Calculations on the Ar + Rh system (two neutral atoms in free space) (lowest electronic state found, unrestricted calculation) with scalar-relativistic MP2 (remark: unlike r2SCAN's) yield a difference between the numbers of majority- and minority-spin electrons at 0.35 Å of 1 and a difference between the numbers of majority- and minority-spin electrons at 3 Å of 1.
Calculations on an interstitial H atom adjacent to an interstitial Fe atom (Hᵢ–Feᵢ) in diamond cubic Si (space group Fd3̄m) (charge 0, spin 3/2, about Cs symmetry, nucleus: Si with 4 Si at 2.36 to 2.39 Å and 1 Fe at 2.88 Å, 2.88 Å from the atom with the most spin, mean of 2 alike) with r²SCAN on HSE06 geometries yield a spin-up minus spin-down electron count in the atom's Voronoi cell of 0.000 electrons.
With HSE06 (relaxed in HSE06), we obtain for Cl_O in a-InGaZnO₄ (cooling rate 3 K/ps) (E_F at CBM, vs. ½Cl₂ and ½O₂, original O-site coordination: 1 Zn (1.98 Å) + 3 In (2.15, 2.17, 2.19 Å)) (remark: a learned potential made the glass; not checked against measurements; one site in one model; includes a lasting rearrangement of the glass) a defect formation energy E^f[X^q] for q = -1 of 3.94 eV.
Calculations on the reaction OH* + HCOOH → O2CH* + H2O on a-Al₂O₃ with a surface OH coverage of 7.2 per nm² (1.11 nm² supercell, gas pressure 10 Pa) with transition-state theory on rev-vdW-DF2//r²SCAN+rVV10 (remark: this method missed its lab check on sticking probabilities; includes a surface proton's move; one patch of a glass that a learned potential made; the slab has a lower form; with estimated vibrations) yield an Arrhenius activation energy E_a with the adsorbed state as initial state, T = 250 °C of 0.25 eV and a log10 of the rate constant from the adsorbed state in s⁻¹ at 250 °C of 10.7.